{"formula": "Gd2Si2O7", "sg": "Pnma", "xc": "DFT-r2SCAN", "spontaneous polarisation [μC/cm²]": 0.0}
{"formula": "ZnInGaTe4", "sg": "I-4", "xc": "r²SCAN+SOC", "undoped Seebeck coefficient (600 K) [μV/K]": -361, "undoped Seebeck coefficient (900 K) [μV/K]": -244}
{"formula": "BaZn3(BO3)2F2", "sg": "P-3", "case": "at 600 K", "xc": "DFT-r2SCAN", "lattice thermal conductivity [W/(m K)]": 1.3, "isotopically pure lattice thermal conductivity [W/(m K)]": 1.4, "lattice thermal conductivity in 100 nm grains [W/(m K)]": 1.2, "lattice thermal diffusivity [mm²/s]": 0.42, "isochoric heat capacity [MJ/(m³ K)]": 3.22, "heat capacity weighted anharmonic linewidth percent of frequency": 7.6}
{"formula": "keatite (SiO2)", "sg": "P43212", "xc": "DFT-r2SCAN", "electron Frohlich coupling": 1.96, "electron polaron binding [meV]": 187, "electron polaron mass [m_e]": 0.77, "mean longitudinal polar phonon [meV]": 93}
{"formula": "Ag2ScInO4", "sg": "P-3m1", "xc": "DFT-r2SCAN", "electronic permittivity": 5.23, "ionic permittivity": 5.27, "refractive index": 2.29, "birefringence": 0.081, "reflectance below the gap": 0.153, "electronic polarisability [Å³ per formula unit]": 15.9}
{"formula": "MgAl2H8", "sg": "P-3m1", "case": "electrons", "xc": "HSE06+SOC", "Seebeck coefficient at 600 K (doping 1e+18 per cm³) [μV/K]": -623, "Seebeck coefficient at 600 K (doping 1e+19 per cm³) [μV/K]": -425, "Seebeck coefficient at 600 K (doping 1e+20 per cm³) [μV/K]": -231, "Seebeck coefficient at 600 K (doping 1e+21 per cm³) [μV/K]": -76}
{"formula": "LiBa2ReN4", "sg": "P21/m", "xc": "DFT-r2SCAN", "rms displacement along one axis at 298 K (Li) [Å]": 0.118, "rms displacement along one axis at 298 K (Ba) [Å]": 0.093, "rms displacement along one axis at 298 K (Re) [Å]": 0.072, "rms displacement along one axis at 298 K (N) [Å]": 0.101}
{"formula": "lithium aluminum selenide", "sg": "Pna21", "case": "at 300 K", "xc": "DFT-r2SCAN", "lattice thermal conductivity (a) [W/(m K)]": 8.9, "lattice thermal conductivity (b) [W/(m K)]": 8.5, "lattice thermal conductivity (c) [W/(m K)]": 9.8}
{"formula": "In2SbP", "sg": "I-42d", "xc": "HSE06+SOC", "undoped Seebeck coefficient with scattering by density of states (600 K) [μV/K]": -575, "undoped Seebeck coefficient with scattering by density of states (900 K) [μV/K]": -374}
{"formula": "Ba3Al2P4", "sg": "Pnma", "xc": "r²SCAN+rVV10", "rms displacement along one axis at 298 K (Ba) [Å]": 0.107, "rms displacement along one axis at 298 K (Al) [Å]": 0.092, "rms displacement along one axis at 298 K (P) [Å]": 0.098}
{"formula": "zirconium tungstate", "sg": "Pmn21", "xc": "DFT-r2SCAN", "largest Pockels coefficient [pm/V]": 3.10, "largest n3r [pm/V]": 18.4, "largest n3r over the permittivity along the field [pm/V]": 1.82}
{"formula": "galena (lead sulfide)", "sg": "Fm-3m", "case": "free holes", "xc": "HSE06+SOC", "Seebeck coefficient at 300 K (doping 1e+18 per cm³) [μV/K]": 309, "Seebeck coefficient at 300 K (doping 1e+19 per cm³) [μV/K]": 140, "Seebeck coefficient at 300 K (doping 1e+20 per cm³) [μV/K]": 52}
{"formula": "Sc4BCl6", "sg": "Pbam", "case": "at 600 K", "xc": "DFT-r2SCAN", "remark": "metallic, and in good metals electrons carry most of the heat; the lattice part leaves out scattering by electrons, so may be too high", "lattice thermal conductivity within one 100 nm grain (a) [W/(m K)]": 0.84, "lattice thermal conductivity within one 100 nm grain (b) [W/(m K)]": 0.88, "lattice thermal conductivity within one 100 nm grain (c) [W/(m K)]": 4.0}
{"formula": "TlBiS2", "sg": "R-3m", "case": "holes", "xc": "HSE06+SOC", "highest power factor over relaxation time (300 K) [×10¹⁰ W/(m K² s)]": 11, "highest power factor over relaxation time (600 K) [×10¹⁰ W/(m K² s)]": 40, "highest power factor over relaxation time (900 K) [×10¹⁰ W/(m K² s)]": 81}
{"formula": "Ca5MgS6", "sg": "C2/m", "case": "at 600 K", "xc": "DFT-r2SCAN", "cubic forces at classical thermal displacements percent of harmonic": 24, "four phonon percent of heat carrying phonons scattering": 23}
{"formula": "BaAuGa", "sg": "P213", "xc": "DFT-r2SCAN", "mean on site force constant (Ba) [N/m]": 46, "mean on site force constant (Au) [N/m]": 100, "mean on site force constant (Ga) [N/m]": 101}